Calculated properties

Within DFT-r2SCAN, a Ga dangling bond (backed by two As and one O) with Si in place of the Ga near the interface of Al2O3 on cation-terminated In0.5Ga0.5As(001) (within In0.5Ga0.5As at 0.3 Å from interface 2, formed by Al2O3 and the lower In0.5Ga0.5As(001) surface ending in a cation plane) (remark: one site in one model; shallow levels aren't counted) is found to have a stable defect charge at E_F − E_V = 0, with E_V that of In0.5Ga0.5As of 2 e and a q (E_F at In0.5Ga0.5As CBM) of 1 e.